Computed values

We ran DFT (PBEsol) on gold at the copper position in cubic LaCu4Ga in F-43m (1 of 16 replaced) and found that its substitution energy is -0.5 eV.
When hydrogen at the oxygen position (site 1 of 5) in monoclinic NaBaScSi2O7 in P21/m (1 of 14 replaced) is calculated with r2SCAN+D3(BJ)-ATM, the substitution energy is 7.1 eV.
When germanium at the titanium position in 1T-TiS2 in P-3m1 (1 of 9 replaced) is calculated with HSE06+D3(BJ) (remark: doubtful: it includes the strain energy of another functional's geometry), the substitution energy is 4.2 eV.
We ran DFT (PBEsol) on Mo substituting for Ta in MgTa2Pd9 in P4/mmm (1 in 8) and found that its substitution energy is 2.1 eV.
When Pt substituting for Ta (site 2 of 2) in TaIr in Pmma (1 in 12) is calculated with r2SCAN meta-GGA, the substitution energy is -0.1 eV.
When cobalt at the copper position in rhombohedral NiCu2Sn4 in R-3m (1 of 8 replaced) is calculated with DFT (PBEsol), the substitution energy is -0.3 eV.
When lanthanum at the strontium position in cubic Sr2MgAg in Fm-3m (1 of 16 replaced) is calculated with r2SCAN meta-GGA, the substitution energy is -0.2 eV.
We ran HSE06 hybrid DFT on titanium at the tungsten position in orthorhombic Ba2WO5 in Pnma (1 of 4 replaced) (remark: doubtful: it includes the strain energy of another functional's geometry) and found that its substitution energy is 1.8 eV.